## In2PdSn4Sr2 (I4/mmm), Pd_i^× defect, 36-atom host supercell
r²SCAN results
electronic density of states near the Fermi level (within about 0.4 eV): 0.450 states/eV per atom

## CSiTaV (P-3m1), Ta_i^× defect, 32-atom host supercell
r²SCAN results
electronic density of states near the Fermi level (within about 0.4 eV): 0.444 states/eV per atom

## ErPd2In (Fm-3m), neutral In-on-Er antisite, 32-atom cell
PBEsol results
remark: doubtful
electronic density of states near the Fermi level (within about 0.4 eV): 1.479 states/eV per atom

## CHfRu3 (Pm-3m), P_C defect, 1 out of 8
HSE03 results
electronic density of states near the Fermi level (within about 0.4 eV): 0.254 states/eV per atom

## Si2V (P3212), Co_Si defect, 1 out of 18
r²SCAN results
electronic density of states near the Fermi level (within about 0.4 eV): 0.522 states/eV per atom

## CNZr3 (R3m), Vac_N^× defect, 35-atom host supercell
HSE06 results
remark: doubtful: the average over energy may be far from the value at the Fermi level itself, and can even change the other way
electronic density of states near the Fermi level (within about 0.4 eV): 0.399 states/eV per atom

## CoRu5Ta2 (P4/mmm), Vac_Co^× defect, 32-atom host supercell
r2SCAN+rVV10 results
electronic density of states near the Fermi level (within about 0.4 eV): 1.084 states/eV per atom

## LaPd4ZnAl2 (R-3m), In substituting for Zn, 1 in 4
r²SCAN results
electronic density of states near the Fermi level (within about 0.4 eV): 0.435 states/eV per atom

## AlCuIn4O8 (F-43m), Vac_O^× defect (next to 1 Al), 28-atom host supercell
r²SCAN results
electronic density of states near the Fermi level (within about 0.4 eV): 0.267 states/eV per atom
net spin magnetic moment per cell: 0.042 Bohr magnetons
largest on-site spin moment: 0.044 Bohr magnetons

## Co6FeP4 (P-6m2), Ni_Co defect (4-fold site), 1 out of 18
r²SCAN results
remark: not the ground state; doubtful: the cells may be in different spin or electronic states, so their differences needn't come from the stated change
electronic density of states near the Fermi level (within about 0.4 eV): 0.579 states/eV per atom
degree of spin polarisation around EF: -35.48 %
net spin magnetic moment per cell: 10.69 Bohr magnetons
largest on-site spin moment: 3.074 Bohr magnetons

## AlPu3 (P4mm)
TASK results
electronic density of states near the Fermi level (within about 0.4 eV): 1.886 states/eV per atom
largest on-site spin moment: 4.964 Bohr magnetons

## Ag6Ir2Ru (Immm)
r²SCAN results
electronic density of states near the Fermi level (within about 0.4 eV): 0.819 states/eV per atom